Simulation summary

(2×1)-reconstructed Si(100) surface with each dimer atom capped by a single F, etch step (*Si)2(*SiF)SiF + H2O(g) → (*Si)2(*SiF)Si(OH) + HF(g) (H2O replacing F), 1.18 nm² slab model by HSE06-D3(BJ)//r2SCAN+rVV10 (remark: not checked against measurements) -> ΔE_ads prior to reaction (< 0 when bound) -0.53 eV, overall reaction energy (isolated reactants to isolated products) 0.24 eV, adsorbed product complex energy with respect to the isolated reactants -0.22 eV, desorption energy E_des of the volatile product 0.46 eV